Simulation summary

Task: estimate the PBEsol0 result for Al4As3Sb in Pmm2 (-2.4% biaxial strain in the (100) plane).
Answer: computed E$_{g}$^dir 2.174 eV

Q: What does HSE06@PBE give for kalsilite (KAlSiO$_{4}$) in P6$_{3}$, no. 173 (-1% biaxial strain in the (11-20) plane)?
A: The computed E$_{g}$^dir is 6.435 eV.